DFT results

At the TASK level, a regular Si-Si bond with added H and NH2 near the interface of nitrided SiO2 on Si(001) (1.2 Å into the Si from interface 1) (remark: one site in one model; shallow levels aren't counted; a lower structure may be missing) shows a stable charge state throughout the Si band gap of 0.00 e. At the r2SCAN meta-GGA level, an O vacancy near the interface of HfO2/SiO2 on Si(001) (0.8 Å into the amorphous SiO2 from interface 3, the second interface of SiO2 with HfO2, at a site bonded to 2 Hf + 1 Si) (remark: one site in one model; shallow levels aren't counted; the defect moves or rebonds away from this site) shows a stable charge state throughout the Si band gap of 0.00 e.